DFT results

Calculations on Zn$_{3}$MgCd$_{4}$Te$_{8}$ (I$\bar{4}$m2, #119) with r²SCAN (remark: doubtful: it includes the strain energy of another functional's geometry) yield a mixing enthalpy with respect to P$\bar{4}$m2 CdZnTe$_{2}$ and P$\bar{4}$m2 CdMgTe$_{2}$ of 3.549 meV/atom.